Simulation summary

VNbMoP3 [R3] (+1.6% biaxial strain in the (0001) plane, other dimensions held) was studied in HSE06 (remark: without LO-TO splitting), where its highest Γ-point phonon frequency equals 412 cm-1.